| compound | space group | functional | remark | ballistic conductance per area (across the (111) plane) [×10¹⁵ S/m²] | ballistic conductance per area (mean over all planes) [×10¹⁵ S/m²] |
|---|---|---|---|---|---|
| C49 HfSi<sub>2</sub> | Cmcm | DFT-r2SCAN | not checked against measurements | 0.376 | 0.337 |